BaScLiSSe2 [Cmcm], -1% biaxial strain in the (100) plane
functional: HISS
calculated bandgap: 2.42 eV

In3GaS4 [Cmcm]
functional: HISS
calculated bandgap: 1.47 eV

Ag6As2O6SeS [R3, no. 146]
functional: HISS+SOC
calculated bandgap: 2.01 eV

Li2BaS2 [P-3m1, no. 164]
functional: HSE06
calculated bandgap: 3.74 eV

Cu2CdSnTe4 [I-42m]
functional: HSE06
calculated bandgap: 0.74 eV

ScAg2Zn3 [P6/mmm, no. 191], at the lattice parameters of ScPd2Zn3
functional: WC
calculated bandgap: 0.00 eV

YGaF6 [Fm-3m, no. 225]
functional: HSE06
calculated bandgap: 9.02 eV

Bi2TeO6 [Ccce, no. 68]
functional: GW (G0W0@HSE06)
calculated bandgap: 3.28 eV